When cadmium lanthanum nitride (CdLa2N2) [I4/mmm] is calculated with hybrid DFT (HSE06) (remark: doubtful: it includes the strain energy of another functional's geometry), the formation energy is -0.95 eV per atom.

We ran DFT (LDA) on W2V2Ge3Si5 [P4mm] and found that its formation energy is -0.32 eV per atom.

When tungsten aluminum silicide (W6AlSi) [Pm-3] is calculated with DFT (r2SCAN), the formation energy is -0.08 eV per atom.

When barium strontium calcium oxide (BaSr3Ca2O6) [C2/m] is calculated with DFT (LDA), the formation energy is -3.23 eV per atom.